Calculated properties

Sr2ZnAs2 (Cmc2_1) by HSE06 + SOC -> undoped a-axis Seebeck coefficient at 600 K -135 μV/K, undoped a-axis Seebeck coefficient at 900 K -182 μV/K, Seebeck coefficient S_b of the undoped material at 600 K -554 μV/K, Seebeck coefficient S_b of the undoped material at 900 K -290 μV/K, intrinsic c-axis thermopower at 600 K -790 μV/K, intrinsic c-axis thermopower at 900 K -503 μV/K
Ba5Sn3 (I4/mcm), holes in the valence band by r²SCAN + SOC (remark: The undoped crystal's own electrons and holes change the coefficient by 10 μV/K or more up to 10²⁰ per cm³ at 300 K, up to 10²⁰ at 600 K and up to 10²¹ at 900 K, and the second set's often at heavier doping and lower temperature too. Those values hang on the overlap, and on giving electrons and holes the same relaxation time. r2SCAN can close a real gap. HSE06 gives these bands no gap) -> maximum S²σ/τ at room temperature 3.4 ×10¹⁰ W/(m K² s), maximum S²σ/τ at 600 K 6.3 ×10¹⁰ W/(m K² s), maximum S²σ/τ at 900 K 4.6 ×10¹⁰ W/(m K² s)
Na4Cd2Si3O10 (C2/c), 600 K by r2SCAN meta-GGA -> lattice thermal conductivity along the a axis within a single 100 nm grain 1.2 W/m-K, single-grain lattice thermal conductivity κ_l (b axis, 100 nm grain) 1.2 W/m-K, phonon thermal conductivity in the c direction inside one 100 nm grain 1.6 W/m-K
ErCo(CN)6 (P6_3/mmc) by r2SCAN meta-GGA (remark: without LO-TO splitting) -> maximum zone-center phonon frequency (no LO-TO splitting) 2267 cm-1